DFT-r2SCAN gives monoclinic yttrium zirconium silicide (Y2Zr3Si4) (P21/c) an electrical resistivity due to phonon scattering at 300 K along the least resistive direction of 69.97 μΩ cm.

DFT-r2SCAN predicts that tetragonal strontium palladium silicide (SrPd4Si2) (P42/mnm) has an electrical resistivity due to phonon scattering at 300 K along the least resistive direction of 18.75 μΩ cm.

DFT-r2SCAN gives orthorhombic Zr4BN (Imma) an electrical resistivity due to phonon scattering at 300 K along the least resistive direction of 27.34 μΩ cm.

DFT-r2SCAN predicts that tetragonal intermetallic NdCd6 (P4/mmm) has an electrical resistivity due to phonon scattering at 300 K along the least resistive direction of 49.89 μΩ cm.

DFT-PBEsol predicts that hexagonal Zr4SiC3 (P63/mmc) has an electrical resistivity due to phonon scattering at 300 K along the least resistive direction of 23.78 μΩ cm, a resistivity anisotropy ρ_max/ρ_min of 1.14, an electron-phonon resistivity at 77 K in the Ziman approximation of 2.98 μΩ cm, a temperature coefficient of resistivity (TCR) due to electron-phonon scattering at 300 K of 0.418 % per K, a Drude relaxation time at 300 K of 11.9 fs and a plasma frequency (PBEsol) of 4.07 eV.

DFT-PBEsol predicts that orthorhombic zirconium niobium boride (ZrNbB3) (Cmcm) has an electrical resistivity due to phonon scattering at 300 K along the least resistive direction of 7.59 μΩ cm, a resistivity anisotropy ρ_max/ρ_min of 1.35, an electron-phonon resistivity at 77 K in the Ziman approximation of 0.52 μΩ cm, a temperature coefficient of resistivity (TCR) due to electron-phonon scattering at 300 K of 0.488 % per K, a Drude relaxation time at 300 K of 33.1 fs and a plasma frequency (PBEsol) of 4.05 eV.

DFT-r2SCAN gives Y4GeS3 (I4/mmm) an electrical resistivity due to phonon scattering at 300 K along the least resistive direction of 20.37 μΩ cm.

DFT-PBEsol predicts that tetragonal samarium nickel arsenide (SmNi2As2) (I4/mmm) has an electrical resistivity due to phonon scattering at 300 K along the least resistive direction of 20.08 μΩ cm, a resistivity anisotropy ρ_max/ρ_min of 1.74, an electron-phonon resistivity at 77 K in the Ziman approximation of 5.83 μΩ cm, a temperature coefficient of resistivity (TCR) due to electron-phonon scattering at 300 K of 0.347 % per K, a Drude relaxation time at 300 K of 8.8 fs and a plasma frequency (PBEsol) of 4.45 eV.

DFT-r2SCAN predicts that Sc3Pt2In3 (P-62m) has an electrical resistivity due to phonon scattering at 300 K along the least resistive direction of 16.42 μΩ cm.

DFT-PBEsol predicts that hexagonal intermetallic CaCu5 (P6/mmm) has an electrical resistivity due to phonon scattering at 300 K along the least resistive direction of 3.84 μΩ cm, a resistivity anisotropy ρ_max/ρ_min of 1.71, an electron-phonon resistivity at 77 K in the Ziman approximation of 0.86 μΩ cm, a temperature coefficient of resistivity (TCR) due to electron-phonon scattering at 300 K of 0.360 % per K, a Drude relaxation time at 300 K of 21.5 fs and a plasma frequency (PBEsol) of 6.54 eV.

DFT-r2SCAN gives Ti3ZnN (Cmcm) an electrical resistivity due to phonon scattering at 300 K along the least resistive direction of 23.82 μΩ cm.

DFT-PBEsol predicts that CaZrAs2 (R-3m) has an electrical resistivity due to phonon scattering at 300 K along the least resistive direction of 27.24 μΩ cm, a resistivity anisotropy ρ_max/ρ_min of 1.34, an electron-phonon resistivity at 77 K in the Ziman approximation of 4.04 μΩ cm, a temperature coefficient of resistivity (TCR) due to electron-phonon scattering at 300 K of 0.369 % per K, a Drude relaxation time at 300 K of 20.6 fs and a plasma frequency (PBEsol) of 2.83 eV.

DFT-PBEsol predicts that orthorhombic intermetallic La2Cu2Ga (Immm) has an electrical resistivity due to phonon scattering at 300 K along the least resistive direction of 83.07 μΩ cm, a resistivity anisotropy ρ_max/ρ_min of 1.75, an electron-phonon resistivity at 77 K in the Ziman approximation of 26.34 μΩ cm, a temperature coefficient of resistivity (TCR) due to electron-phonon scattering at 300 K of 0.339 % per K, a Drude relaxation time at 300 K of 2.8 fs and a plasma frequency (PBEsol) of 3.91 eV.

DFT-r2SCAN gives monoclinic niobium(III) oxide (Nb2O3) (C2/c) an electrical resistivity due to phonon scattering at 300 K along the least resistive direction of 33.59 μΩ cm.

DFT-r2SCAN gives orthorhombic tantalum silicide (Ta6Si5) (Ibam) an electrical resistivity due to phonon scattering at 300 K along the least resistive direction of 69.05 μΩ cm.

DFT-PBEsol gives tetragonal thulium cobalt germanide (TmCo2Ge2) (I4/mmm) an electrical resistivity due to phonon scattering at 300 K along the least resistive direction of 11.42 μΩ cm, a resistivity anisotropy ρ_max/ρ_min of 2.08, an electron-phonon resistivity at 77 K in the Ziman approximation of 2.79 μΩ cm, a temperature coefficient of resistivity (TCR) due to electron-phonon scattering at 300 K of 0.364 % per K, a Drude relaxation time at 300 K of 18.4 fs and a plasma frequency (PBEsol) of 3.90 eV.

DFT-r2SCAN gives rhombohedral barium oxide (Ba4O3) (R-3m) an electrical resistivity due to phonon scattering at 300 K along the least resistive direction of 64.02 μΩ cm.

DFT-r2SCAN gives hexagonal nickel boride (Ni7B3) (P63mc) an electrical resistivity due to phonon scattering at 300 K along the least resistive direction of 18.46 μΩ cm.

DFT-r2SCAN gives hexagonal rubidium yttrium sulfide (RbY3S4) (P63/mmc) an electrical resistivity due to phonon scattering at 300 K along the least resistive direction of 59.34 μΩ cm.

DFT-PBEsol predicts that FeCo4Ni7 (P4/mmm) has an electrical resistivity due to phonon scattering at 300 K along the least resistive direction of 2.01 μΩ cm, an average transport spin polarization P (phonon scattering only) of 94 %, an unsigned mean current spin polarisation with phonon scattering alone of 94 % and a max. current spin polarization P_max over all directions (e–ph scattering only) of 97 %.

DFT-PBEsol gives cubic intermetallic Fe11Co5 (Pm-3m) an electrical resistivity due to phonon scattering at 300 K along the least resistive direction of 3.43 μΩ cm, an average transport spin polarization P (phonon scattering only) of 88 %, an unsigned mean current spin polarisation with phonon scattering alone of 88 % and a max. current spin polarization P_max over all directions (e–ph scattering only) of 88 %.

DFT-PBEsol gives monoclinic intermetallic Ca2Pd2In (C2/c) an electrical resistivity due to phonon scattering at 300 K along the least resistive direction of 12.52 μΩ cm, a resistivity anisotropy ρ_max/ρ_min of 2.43, an electron-phonon resistivity at 77 K in the Ziman approximation of 3.86 μΩ cm, a temperature coefficient of resistivity (TCR) due to electron-phonon scattering at 300 K of 0.350 % per K, a Drude relaxation time at 300 K of 27.6 fs and a plasma frequency (PBEsol) of 2.96 eV.

DFT-r2SCAN predicts that orthorhombic yttrium zirconium nitride (Y3ZrN4) (Cmmm) has an electrical resistivity due to phonon scattering at 300 K along the least resistive direction of 16.22 μΩ cm.

DFT-PBEsol predicts that cubic barium palladium germanide (BaPdGe) (P213) has an electrical resistivity due to phonon scattering at 300 K along the least resistive direction of 52.33 μΩ cm, a resistivity anisotropy ρ_max/ρ_min of 1.00, an electron-phonon resistivity at 77 K in the Ziman approximation of 10.33 μΩ cm, a temperature coefficient of resistivity (TCR) due to electron-phonon scattering at 300 K of 0.349 % per K, a Drude relaxation time at 300 K of 21.7 fs and a plasma frequency (PBEsol) of 2.08 eV.